(101)-oriented alpha-cristobalite SiO2 with a silanol number of 4.9 OH/nm2 (all single silanols), reaction Sn-O-H* + GaMe3 → Sn-O-GaMe2* + CH4 (next cycle's ligand exchange; following O-H* + SnCl4 → O-SnCl3* + HCl and then O-SnCl3* + H2O → O-SnCl2(OH)* + HCl and then O-SnCl2(OH)* + H2O → O-SnCl(OH)2* + HCl and then O-SnCl(OH)2* + H2O → O-Sn(OH)3* + HCl; the grafted Sn is bonded to one O and one OH of the surface), simulation cell of area 1.63 nm² / HSE06-D3(BJ)//r2SCAN+rVV10 (remark: the starting surface has a lower form) / computed electronic gap of the thin slab model with its surface states prior to the reaction step 6.18 eV / slab HOMO energy vs. vacuum before reaction -8.82 eV / energy of the slab's lowest unoccupied state relative to the vacuum level before reaction -2.64 eV / computed HOMO–LUMO gap of the thin slab at the TS (including surface states) 4.80 eV / computed electronic gap of the thin slab model with its surface states following the reaction and release of any volatile product 4.54 eV / energy of the slab's highest occupied state with respect to vacuum after reaction and desorption of any gaseous byproduct -7.08 eV
silicon (100) surface in the 2×1 reconstruction with one chlorine atom at each end of every dimer, etch step (*Si)2(*SiCl)SiCl + Cl(g) → Si-Cl-Si, with the radical bridging the two atoms whose bond has parted (Cl• breaking the Si-Si dimer bond; doped with As; As in place of a subsurface Si, two bonds from the site), in-plane cell area of 1.18 nm² / HSE06-D3(BJ)//r2SCAN+rVV10 (remark: a state is metallic, and so sensitive to the k-mesh; its electronic state is in doubt; its k-points omit Γ, so the gap may be too wide) / computed thin-slab bandgap (before the etch step, surface states included) 0.00 eV